| Compound | Space group | Case | Theory | Remark | Result | observed |
|---|---|---|---|---|---|---|
| Heusler HfNi2Al | - | V_Al^0 center, 32-atom supercell, elemental reference states | LDA | - | defect formation energy 3.36 eV | - |
| FrLiWO4 | I-4 | V_Li^0 center, simulation box of 28 atoms | HSE06 | - | calculated largest energy gap near the Fermi level 5.685 eV; calculated ε(lowest unoccupied) − ε(highest occupied) 0.000 eV; net μ_spin per cell 1 Bohr magnetons; highest spin magnetic moment among all atomic sites 0.110 Bohr magnetons | - |
| Sr2NiCu3Si2 (11-20) surface | P3m1 | 4.1 Å thick film | HSE03 | doubtful: it includes the strain energy of another functional's geometry | surface energy per unit area 1.01 J m⁻² | - |
| Mn2Fe9Co5 | P4/mmm | V_Co^0 center (site 3 of 3), simulation box of 32 atoms | r2SCAN | - | average outward movement of the atoms coordinating the defect site -0.084 Å; largest displacement magnitude among host-lattice atoms 0.085 Å | - |
| Ba2BiTaO6 | R-3 | Se_Ta center, 1 out of 4 | r2SCAN | doubtful | net μ_spin per cell 0.111 Bohr magnetons; highest spin magnetic moment among all atomic sites 0.032 Bohr magnetons | - |
| BaNbRhO6 (11-20) surface | P312 | 5.3 Å thick film | HSE06 | - | electron affinity (EA) 4.95 eV | - |
| LuSF (11-20) surface | R-3m | 7.8 Å thick film | r2SCAN | - | surface energy per unit area 0.82 J m⁻² | - |
| Cd4GeSe6 | Cc | - | HISS | - | calculated largest energy gap near the Fermi level 2.088 eV; calculated ε(lowest unoccupied) − ε(highest occupied) 2.088 eV | band gap 1.77 eV (single crystal, direct, photocurrent quantum yield spectra) |